Compound & Case & Theory & Remark & Result \\
\hline
clean m-HfO2(001) & C atom (bonded to 3 H and O) of intact adsorbed MeOH, surface coverage 0.95 nm⁻² & r2SCAN+rVV10 & the surface is metastable, as it has a lower form; at best metastable, as a reacted form is lower & C-H bond length (min) 1.08 Å; longest C-H bond distance 1.09 Å; C–O bond length 1.45 Å; vertical position with respect to the top non-H surface atom prior to adsorption 1.9 Å \\
clean Ru(0001) surface & C atom (bonded to 3 H and Si; one of 3 alike) of intact adsorbed SiMe3(OH), surface coverage 0.99 nm⁻² & r2SCAN+rVV10 & - & C-H bond length (min) 1.09 Å; longest C-H bond distance 1.10 Å; C–Si bond length 1.85 Å; vertical position with respect to the top non-H surface atom prior to adsorption 3.5 Å \\
clean Mo(110) surface & C atom (in C2H5; bonded to 3 H and C, and to Mo of the surface) of the adsorbed product of the step ZnEt2 → ZnEt* + Et*, surface coverage 0.89 nm⁻² & r2SCAN+rVV10 & the product may have lower forms & C-H bond length (min) 1.09 Å; longest C-H bond distance 1.15 Å; C–C bond length 1.52 Å; d(C–Mo_surf) 2.52 Å; vertical position with respect to the top non-H surface atom prior to adsorption 2.6 Å \\
dried amorphous SiO2, with strained, exposed Si and 1.4 free OH per nm² & C atom (in C2H6N; bonded to 3 H and N; one of 2 alike) of reacted ZrCp(NMe2)3 (split into C9H17N2Zr (on O) and C2H6N (on Si)), coverage 0.69 per nm² & r2SCAN+rVV10 & one small patch, and a learned potential made the glass; the surface is metastable, as it has a lower form; other products may be lower & C-H bond length (min) 1.09 Å; longest C-H bond distance 1.10 Å; C–N bond length 1.46 Å; vertical position with respect to the top non-H surface atom prior to adsorption 1.1 Å \\
am-Al2O3 with a surface OH concentration of 7.2 per nm² & C atom (bonded to 3 H and B; C-B 1.61 Å) of intact adsorbed BMe3, surface coverage 0.90 nm⁻² & r2SCAN+rVV10 & one small patch, and a learned potential made the glass; the surface is metastable, as it has a lower form & C-H bond length (min) 1.09 Å; longest C-H bond distance 1.10 Å; vertical position with respect to the top non-H surface atom prior to adsorption 2.0 Å \\